Within a collision-limit estimate on PBE0-D3(BJ), the gas-phase reaction MoCl2(OH)3 → MoCl(OH)3 + Cl (remark: not checked against measurements) is found to have a log10 of an upper bound on the high-pressure rate constant in s⁻¹ at 200 °C of -12.2, a log10 of an upper bound on the high-pressure rate constant in s⁻¹ at 300 °C of -7.2 and a log10 of an upper bound on the high-pressure rate constant in s⁻¹ at 400 °C of -3.7.

an excess fluorine atom in a-Ti₄₂Si₈N₅₀ (in one cell, at the highest saddle of the easiest endless path, with nearby atoms Ti 2.01, Ti 2.03, Ti 2.07, N 2.30, Ti 2.49 Å away, without zero-point energy) was studied in r²SCAN (remark: not checked against measurements; for H in metallic glasses such barriers are mostly above the measured ones; a learned potential made the glass), where its permeation activation energy EP per atom with respect to F₂ gas equals -2.19 eV.